Simulation summary

Q: What does vdW-DF-cx give for LaIr2Si2 (100) (#139) (4.1 Å thick)?
A: The density of states within about 0.2 eV of the Fermi energy is 0.720 states/eV per atom.

Task: estimate the PBEsol result for the (111) surface of PdSe2 (Pa-3) (3.6 Å film).
Answer: density of states within about 0.2 eV of the Fermi energy 1.002 states/eV per atom